{"compound": "RhNiCuGa", "space_group": "F-43m", "system": "(110) surface, 4.1 Å film", "method": "optB88-vdW", "workfunction [eV]": 4.9}
{"compound": "potassium hexafluoroiridate(V) (KIrF6)", "space_group": "R-3m, No. 166", "system": "(11-20) face, 11.4 Å film", "method": "HISS", "E_vac − E_VBM [eV]": 9.6}